Computed values

crystal, system, functional, remark, participation of the named motion in the band [%]
OH-terminated α-cristobalite SiO2(101) with 4.9 single Si-OH groups per nm², "band of the bend of OH bonded to Ga and Hf (mixed with the Hf-O stretch of O bonded to Ga and Hf; Hf-O stretch of OH bonded to Hf; one mode per cell) at the reacting site after the step Hf-O-H* + GaMe3 → Hf-O-GaMe2* + CH4 (earlier: HfCl4 binds at O-H and loses Cl as HCl, then H2O replaces the grafted group's Cl with OH, releasing HCl (three times)), 1.6 nm² per periodic cell", r2SCAN+rVV10, the product may have lower forms, 37
amorphous InGaZnO4 surface model (OH coverage = 6.9 nm⁻²), "band of the rock of CH3 bonded to C (the highest in wavenumber of 3 such; one mode per cell) at the reacting site after the step O-AlMe(OiPr)* + H2O → O-Al(OH)(OiPr)* + CH4 (earlier: AlMe2(OiPr) monomer binds at O-H and loses Me as CH4), 1.2 nm² per periodic cell", r2SCAN+rVV10, "one small patch, and a learned potential made the glass; the product may have lower forms", 69